Q: What does HISS give for AlAsGa2InSb3 [P1, no. 1]?
A: The K_0 is 61 GPa.

Task: estimate the r²SCAN result for GaRu2Sc [Fm-3m, no. 225].
Answer: E_f -0.47 eV per atom

Task: estimate the r2SCAN+D3(BJ) result for S2SeTeZr2 [P3m1, no. 156].
Answer: density of states within about 0.2 eV of the Fermi energy 0.224 states/eV per atom

Q: What does AM05 give for Ni4SnY [Cmmm, no. 65]?
A: The density of states within about 0.4 eV of the Fermi energy is 0.831 states/eV per atom.